{"compound": "Au4 Cu1", "space_group": "I4/mmm, No. 139", "method": "DFT (r2SCAN)", "CIE L*": 82, "a*": 7, "b*": 13, "colour coordinate C* (CIELAB)": 15}
{"compound": "Al1 Cu5", "space_group": "C2/m, No. 12", "method": "DFT (r2SCAN)", "absorptive part of the interband relative permittivity at 3 eV": 9.6, "absorptive part of the interband relative permittivity at 5 eV": 6.0}